Within DFT (r2SCAN), rhombohedral Ti₂Ir₃Ga₂ (space group #166) is found to have a compression modulus of 200 GPa.
Within DFT (r2SCAN), monoclinic CsUVO₆ (space group #14) is found to have a compression modulus of 40 GPa.
Within DFT (r2SCAN), orthorhombic SrFePdAl₅ (space group #44) is found to have a compression modulus of 74 GPa.
spinel MgGa2O4 (space group Fd-3m) was studied in DFT (r2SCAN), where its compression modulus equals 186 GPa. In the lab, it shows a bulk modulus of 192 GPa (spinel, derived from measured elastic constants).
Within DFT (r2SCAN), monoclinic Cu₅Au₅Al₂ (space group #12) is found to have a compression modulus of 150 GPa.
Within DFT (r2SCAN), Ti₂InC MAX phase is found to have a compression modulus of 138 GPa. Experiment gives it a bulk modulus of 148 GPa (MAX phase).
trigonal HfZr₃As₄ (space group #156) was studied in DFT (r2SCAN), where its compression modulus equals 128 GPa.
tetragonal NiFeN (space group #123) was studied in DFT (r2SCAN), where its compression modulus equals 199 GPa.